AlFeSi (space group I4mm) was studied in DFT-PBEsol, where its lowest zone-center optical phonon frequency (negative if imaginary) equals 272.6 1/cm. Within rVV10, C12H14Ru (space group P212121) (at a pressure of 4.5 GPa) is found to have a lowest zone-center optical phonon frequency (negative if imaginary) of 53.48 1/cm. Within Stillinger-Weber (force field), ordered Cd0.4Hg0.4Zn0.2Se (space group I-4m2) is found to have a lowest zone-center optical phonon frequency (negative if imaginary) of 41.55 1/cm. AgGaSe4Sn (space group Imma) was studied in DFT-PBEsol, where its lowest zone-center optical phonon frequency (negative if imaginary) equals 44.18 1/cm. C20H18 (space group C2) (at 3 GPa) was studied in r²SCAN+D3(BJ), where its lowest zone-center optical phonon frequency (negative if imaginary) equals 69.44 1/cm. MgAl2SnO6 (space group P-3m1) was studied in SevenNet-0 (machine-learned potential), where its lowest zone-center optical phonon frequency (negative if imaginary) equals 36.39 1/cm. Pt4Ag3 (space group I4/mmm) was studied in SevenNet-l3i5 (machine-learned potential), where its lowest zone-center optical phonon frequency (negative if imaginary) equals 30.93 1/cm. Au2MnPt9 (space group P4/mmm) was studied in PET-OMat-S (machine-learned potential), where its lowest zone-center optical phonon frequency (negative if imaginary) equals 42.27 1/cm. Within r²SCAN+D3(BJ), C2CaCdO6 (space group R-3) is found to have a lowest zone-center optical phonon frequency (negative if imaginary) of 89.70 1/cm, an average electronic part of the relative permittivity of 2.877, a directionally averaged long-wavelength refractive index of 1.696 and a birefringence (n_e − n_o) of -0.201. AgIr2Mg6 (space group P-3m1) was studied in MACE-MPA-0 (machine-learned potential), where its lowest zone-center optical phonon frequency (negative if imaginary) equals 56.46 1/cm. Within PET-OMat-S (machine-learned potential), Pb4Se2SnTe3 (space group R-3m) is found to have a lowest zone-center optical phonon frequency (negative if imaginary) of -30.97 1/cm. C2GaTi3 (space group P63/mmc) was studied in PET-OMAD-S (machine-learned potential), where its lowest zone-center optical phonon frequency (negative if imaginary) equals 75.43 1/cm. Bi2O7Si2 (space group C2/m) was studied in MACE-MPA-0 (machine-learned potential), where its lowest zone-center optical phonon frequency (negative if imaginary) equals 59.22 1/cm. C24H16 (space group P21) (at 4 GPa) was studied in CHGNet 0.3.0+D3(BJ) (machine-learned potential) (remark: doubtful: it relaxed to a cell whose proportions differ from the given one's by over 8%), where its lowest zone-center optical phonon frequency (negative if imaginary) equals 21.80 1/cm. AlIn2N4Y (space group C2/m) was studied in PET-OMat-S (machine-learned potential), where its lowest zone-center optical phonon frequency (negative if imaginary) equals -60.62 1/cm. Fe2PtPdNi4 (space group P4/mmm) was studied in DFT-r2SCAN, where its lowest zone-center optical phonon frequency (negative if imaginary) equals 111.8 1/cm. Within DFT-PBEsol, distorted-rutile niobium dioxide (space group I41/a) (sheared by +1.2% between the [001] and [110] axes) is found to have a lowest zone-center optical phonon frequency (negative if imaginary) of 65.28 1/cm. Within DFT-PBEsol, BaNbP2 (space group R-3m) is found to have a lowest zone-center optical phonon frequency (negative if imaginary) of 93.99 1/cm. Cu3KLiNaP2 (space group R3m) was studied in DFT-PBEsol, where its lowest zone-center optical phonon frequency (negative if imaginary) equals 95.49 1/cm, its photon energy at which the absorption coefficient reaches 10 μm⁻¹ equals 1.129 eV, its n(589 nm) equals 3.357, its n(193 nm) equals 1.304 and its imaginary refractive index (193 nm) equals 1.658. Ba2PtCuZn6 (space group Fm-3m) was studied in SevenNet-l3i5 (machine-learned potential), where its lowest zone-center optical phonon frequency (negative if imaginary) equals -72.73 1/cm. Within r²SCAN+D3(BJ), C18H12ClN3O3 (space group P-1) (at 8 GPa) is found to have a lowest zone-center optical phonon frequency (negative if imaginary) of 39.99 1/cm. TaFeNi2 (space group Amm2) was studied in EAM (force field), where its lowest zone-center optical phonon frequency (negative if imaginary) equals 94.29 1/cm. Ag2F5OSb (space group Imm2) was studied in DFT-PBEsol (remark: doubtful: two programs disagree under PBEsol), where its lowest zone-center optical phonon frequency (negative if imaginary) equals -31.57 1/cm. strontium aluminate (space group P21/m) was studied in SevenNet-l3i5+D3(BJ) (machine-learned potential), where its lowest zone-center optical phonon frequency (negative if imaginary) equals 118.3 1/cm.